Computed values

W2Sr3O9 [C2/c, No. 15]; r2SCAN meta-GGA; r.m.s. amplitude of vibration of oxygen parallel to the a axis at 298 K: 0.103 Å; r.m.s. amplitude of vibration of oxygen parallel to the b axis at 298 K: 0.099 Å; r.m.s. amplitude of thermal vibration of O along the c-axis at T = 298 K: 0.099 Å
TiSrSi2O7 [Cmcm, No. 63]; r2SCAN meta-GGA; r.m.s. amplitude of vibration of silicon parallel to the a axis at 298 K: 0.066 Å; r.m.s. amplitude of vibration of silicon parallel to the b axis at 298 K: 0.074 Å; r.m.s. amplitude of thermal vibration of Si along the c-axis at T = 298 K: 0.062 Å; r.m.s. amplitude of vibration of oxygen parallel to the a axis at 298 K: 0.097 Å; r.m.s. amplitude of vibration of oxygen parallel to the b axis at 298 K: 0.096 Å; r.m.s. amplitude of thermal vibration of O along the c-axis at T = 298 K: 0.099 Å
CaSrF4 [I41/amd, No. 141]; r2SCAN meta-GGA; r.m.s. amplitude of thermal vibration of Sr along the c-axis at T = 298 K: 0.080 Å; root mean square atomic displacement (Sr, ⊥ c, 298 K): 0.079 Å; r.m.s. amplitude of thermal vibration of Ca along the c-axis at T = 298 K: 0.083 Å; root mean square atomic displacement (Ca, ⊥ c, 298 K): 0.083 Å; r.m.s. amplitude of thermal vibration of F along the c-axis at T = 298 K: 0.099 Å; root mean square atomic displacement (F, ⊥ c, 298 K): 0.098 Å
Fe2Mg3O7 [Cmc21, No. 36]; r2SCAN+U; r.m.s. amplitude of vibration of oxygen parallel to the a axis at 298 K: 0.078 Å; r.m.s. amplitude of vibration of oxygen parallel to the b axis at 298 K: 0.075 Å; r.m.s. amplitude of thermal vibration of O along the c-axis at T = 298 K: 0.078 Å
HoPS [Pnma, No. 62]; r2SCAN meta-GGA; r.m.s. amplitude of vibration of holmium parallel to the a axis at 298 K: 0.069 Å; r.m.s. amplitude of vibration of holmium parallel to the b axis at 298 K: 0.068 Å; r.m.s. amplitude of thermal vibration of Ho along the c-axis at T = 298 K: 0.079 Å; r.m.s. amplitude of vibration of phosphorus parallel to the a axis at 298 K: 0.084 Å; r.m.s. amplitude of vibration of phosphorus parallel to the b axis at 298 K: 0.080 Å; r.m.s. amplitude of thermal vibration of P along the c-axis at T = 298 K: 0.080 Å
La2NiTiO6 [P21/c]; r2SCAN+U; r.m.s. amplitude of vibration of titanium parallel to the a axis at 298 K: 0.062 Å; r.m.s. amplitude of vibration of titanium parallel to the b axis at 298 K: 0.063 Å; r.m.s. amplitude of thermal vibration of Ti along the c-axis at T = 298 K: 0.062 Å; r.m.s. amplitude of vibration of oxygen parallel to the a axis at 298 K: 0.080 Å; r.m.s. amplitude of vibration of oxygen parallel to the b axis at 298 K: 0.085 Å; r.m.s. amplitude of thermal vibration of O along the c-axis at T = 298 K: 0.082 Å
CuGaRhO4 [P4122]; r2SCAN meta-GGA; r.m.s. amplitude of thermal vibration of O along the c-axis at T = 298 K: 0.075 Å; root mean square atomic displacement (O, ⊥ c, 298 K): 0.069 Å
MnCa2SbO6 [P-1, No. 2]; r2SCAN+U; r.m.s. amplitude of vibration of antimony parallel to the a axis at 298 K: 0.055 Å; r.m.s. amplitude of vibration of antimony parallel to the b axis at 298 K: 0.053 Å; r.m.s. amplitude of thermal vibration of Sb along the c-axis at T = 298 K: 0.052 Å; r.m.s. amplitude of vibration of oxygen parallel to the a axis at 298 K: 0.081 Å; r.m.s. amplitude of vibration of oxygen parallel to the b axis at 298 K: 0.083 Å; r.m.s. amplitude of thermal vibration of O along the c-axis at T = 298 K: 0.080 Å
W2O11P2 [Pnma, No. 62]; r2SCAN meta-GGA; r.m.s. amplitude of vibration of oxygen parallel to the a axis at 298 K: 0.101 Å; r.m.s. amplitude of vibration of oxygen parallel to the b axis at 298 K: 0.102 Å; r.m.s. amplitude of thermal vibration of O along the c-axis at T = 298 K: 0.101 Å
perovskite OsNaO3; r2SCAN meta-GGA; r.m.s. amplitude of vibration of oxygen parallel to the a axis at 298 K: 0.078 Å; r.m.s. amplitude of vibration of oxygen parallel to the b axis at 298 K: 0.078 Å; r.m.s. amplitude of thermal vibration of O along the c-axis at T = 298 K: 0.076 Å
Zr3Li14K2O14 [Immm, No. 71]; r2SCAN meta-GGA; r.m.s. amplitude of vibration of potassium parallel to the a axis at 298 K: 0.146 Å; r.m.s. amplitude of vibration of potassium parallel to the b axis at 298 K: 0.181 Å; r.m.s. amplitude of thermal vibration of K along the c-axis at T = 298 K: 0.137 Å; r.m.s. amplitude of vibration of lithium parallel to the a axis at 298 K: 0.095 Å; r.m.s. amplitude of vibration of lithium parallel to the b axis at 298 K: 0.115 Å; r.m.s. amplitude of thermal vibration of Li along the c-axis at T = 298 K: 0.106 Å
CoLaB3O7 [Cmme, No. 67]; r2SCAN+U; r.m.s. amplitude of vibration of lanthanum parallel to the a axis at 298 K: 0.063 Å; r.m.s. amplitude of vibration of lanthanum parallel to the b axis at 298 K: 0.068 Å; r.m.s. amplitude of thermal vibration of La along the c-axis at T = 298 K: 0.071 Å; r.m.s. amplitude of vibration of cobalt parallel to the a axis at 298 K: 0.074 Å; r.m.s. amplitude of vibration of cobalt parallel to the b axis at 298 K: 0.056 Å; r.m.s. amplitude of thermal vibration of Co along the c-axis at T = 298 K: 0.054 Å
LiNaSe [Pnma, No. 62]; r2SCAN meta-GGA; r.m.s. amplitude of vibration of sodium parallel to the a axis at 298 K: 0.134 Å; r.m.s. amplitude of vibration of sodium parallel to the b axis at 298 K: 0.136 Å; r.m.s. amplitude of thermal vibration of Na along the c-axis at T = 298 K: 0.140 Å; r.m.s. amplitude of vibration of lithium parallel to the a axis at 298 K: 0.137 Å; r.m.s. amplitude of vibration of lithium parallel to the b axis at 298 K: 0.128 Å; r.m.s. amplitude of thermal vibration of Li along the c-axis at T = 298 K: 0.132 Å
BaCaSn [Pnma]; r2SCAN meta-GGA; r.m.s. amplitude of vibration of barium parallel to the a axis at 298 K: 0.124 Å; r.m.s. amplitude of vibration of barium parallel to the b axis at 298 K: 0.128 Å; r.m.s. amplitude of thermal vibration of Ba along the c-axis at T = 298 K: 0.128 Å; r.m.s. amplitude of vibration of calcium parallel to the a axis at 298 K: 0.122 Å; r.m.s. amplitude of vibration of calcium parallel to the b axis at 298 K: 0.114 Å; r.m.s. amplitude of thermal vibration of Ca along the c-axis at T = 298 K: 0.118 Å
C9H7NO4Zn [C2/c]; r2SCAN+rVV10; r.m.s. amplitude of vibration of zinc parallel to the a axis at 298 K: 0.098 Å; r.m.s. amplitude of vibration of zinc parallel to the b axis at 298 K: 0.084 Å; r.m.s. amplitude of thermal vibration of Zn along the c-axis at T = 298 K: 0.133 Å; r.m.s. amplitude of vibration of carbon parallel to the a axis at 298 K: 0.099 Å; r.m.s. amplitude of vibration of carbon parallel to the b axis at 298 K: 0.092 Å; r.m.s. amplitude of thermal vibration of C along the c-axis at T = 298 K: 0.128 Å
Sc4AsTe3 [Cmmm]; r2SCAN meta-GGA; r.m.s. amplitude of vibration of scandium parallel to the a axis at 298 K: 0.100 Å; r.m.s. amplitude of vibration of scandium parallel to the b axis at 298 K: 0.101 Å; r.m.s. amplitude of thermal vibration of Sc along the c-axis at T = 298 K: 0.104 Å; r.m.s. amplitude of vibration of arsenic parallel to the a axis at 298 K: 0.090 Å; r.m.s. amplitude of vibration of arsenic parallel to the b axis at 298 K: 0.092 Å; r.m.s. amplitude of thermal vibration of As along the c-axis at T = 298 K: 0.085 Å